DFT results

We ran r2SCAN0 on Cs3Ba2W2O8(AsO4) (space group P-1) and found that its calculated least direct gap is 6.30 eV, its density is 5.07 g/cm³ and its energy above competing phases is 32 meV/atom.

When ordered CdSe0.25S0.75 (space group Pmn2_1) is calculated with DFT-HSE06, the calculated least direct gap is 2.00 eV, the calculated band gap with spin-orbit coupling is 1.95 eV, the density is 4.93 g/cm³ and the energy above competing phases is 3 meV/atom.

When TlIn3P4 (space group P-43m) is calculated with DFT-HSE06, the calculated least direct gap is 0.90 eV.

When Zr3TaO3NS4 (space group P2_1) is calculated with DFT-HSE06, the calculated least direct gap is 3.30 eV and the calculated band gap with spin-orbit coupling is 2.97 eV.